Calculations on Mo (Im-3m) with r2SCAN meta-GGA yield a resistivity of a square wire of width 8 nm at 300 K of 14.1 μΩ-cm, a τ_Drude (300 K, r2SCAN, SOC-corrected where applicable) of 11.9 fs, a r2SCAN Ziman electron-phonon resistivity at 77 K, SOC-corrected where applicable of 0.59 μΩ-cm, a r²SCAN intraband plasma frequency with spin-orbit coupling correction, if any of 8.67 eV, a relative increase in electron-phonon resistivity with temperature at 300 K in r²SCAN (spin-orbit correction included, if any) of 0.381 % per K and a r2SCAN electrical resistivity anisotropy ratio (max/min, including any SOC correction) of 1.00. With GGA-PBEsol, we obtain for ScZrN2 (scandium zirconium nitride) (R-3m) a resistivity of a square wire of width 8 nm at 300 K of 24.4 μΩ-cm. Calculations on the Ni-Ru-Al compound NiRuAl2 (P4/mmm) with GGA-PBEsol yield a resistivity of a square wire of width 8 nm at 300 K of 22.4 μΩ-cm. Calculations on Th5Sn3B (P63/mcm) with GGA-PBEsol yield a resistivity of a square wire of width 8 nm at 300 K of 51.7 μΩ-cm. With GGA-PBEsol, we obtain for ScTi2VB8 (scandium titanium vanadium boride) (Fmmm) a resistivity of a square wire of width 8 nm at 300 K of 33.9 μΩ-cm. Calculations on Zr2B2N (R-3m) with GGA-PBEsol yield a resistivity of a square wire of width 8 nm at 300 K of 24.3 μΩ-cm. With GGA-PBEsol, we obtain for V4NiB4 (vanadium nickel boride) (C2/m) a resistivity of a square wire of width 8 nm at 300 K of 34.3 μΩ-cm. With GGA-PBEsol, we obtain for the Y-Rh-Au compound Y5RhAu9 (Cm) a resistivity of a square wire of width 8 nm at 300 K of 35.4 μΩ-cm. Calculations on Sc5As4Se (I4/m) with GGA-PBEsol yield a resistivity of a square wire of width 8 nm at 300 K of 32.1 μΩ-cm. Calculations on Sc4AsSe3 (P63/mmc) with GGA-PBEsol yield a resistivity of a square wire of width 8 nm at 300 K of 38.6 μΩ-cm. With GGA-PBEsol, we obtain for Ca4Sc3N5 (calcium scandium nitride) (R-3m) a resistivity of a square wire of width 8 nm at 300 K of 25.7 μΩ-cm. Calculations on Sc3P2S (Immm) with GGA-PBEsol yield a resistivity of a square wire of width 8 nm at 300 K of 24.3 μΩ-cm. With GGA-PBEsol, we obtain for Ru4RhPdAg6Zn3Ge2Si (P4mm) a resistivity of a square wire of width 8 nm at 300 K of 16.7 μΩ-cm. Calculations on La4NdRu4As2P2O6 (I4/mmm) with GGA-PBEsol yield a resistivity of a square wire of width 8 nm at 300 K of 39.0 μΩ-cm. With GGA-PBEsol, we obtain for BiSc2O2 (bismuth scandium oxide) (I4/mmm) a resistivity of a square wire of width 8 nm at 300 K of 27.6 μΩ-cm. Calculations on orthorhombic Cu3Ge with GGA-PBEsol yield a resistivity of a square wire of width 8 nm at 300 K of 15.0 μΩ-cm.